First-principles data

| compound | system | functional | remark | Ge-H Wiberg bond order (bond to the leaving group) | intrinsic atomic orbital charge on the central Ge [e] | intrinsic atomic orbital charge on the leaving H [e] | Ge-O Wiberg bond order (forming bond) |
|---|---|---|---|---|---|---|---|
| second transition state in the aqueous oxidation of the Ge-H bond of Ge(GeH3)2F-H (a cluster model of germanium) by peracetic acid | 3 further explicit waters, etchant at 1 mol/L, multistep oxidation; at this point: Ge-O forms, H-O forms, Ge-H breaks and O-O breaks | ωB97M-V/SMD//B3LYP-D4 | probably too high, as this functional overestimates saddles with a long O-O bond | 0.67 | 0.63 | 0.00 | 0.10 |
| transition state in the aqueous cleavage of the Ge-H bond of GeH3-H by water (helped by H3PO4) | 3 further explicit waters, etchant at 1 mol/L, direct path with no adduct; at this point: Ge-O forms, Ge-H breaks and 2 H transfers | ωB97M-V/SMD//B3LYP-D4 | - | 0.32 | 0.68 | -0.11 | 0.29 |